Computed values

| crystal | symmetry | case | method | result |
|---|---|---|---|---|
| hcp Cd | P63/mmc | (10-10) surface, 5.1 Å film | GGA-PBEsol | electronic DOS in a window of about ±0.4 eV centered on the Fermi energy 0.387 states/eV per atom |
| YScAlN3 | P1 | Ti substituting for Sc (site 2 of 2), 1 in 4 | r²SCAN | lattice parameter along the a axis 3.155 Å; lattice constant b 5.511 Å; unit-cell parameter c 8.366 Å; average of the 6 shortest interatomic distances from the doping site 2.195 Å; relative change in volume per atom -1.608 % |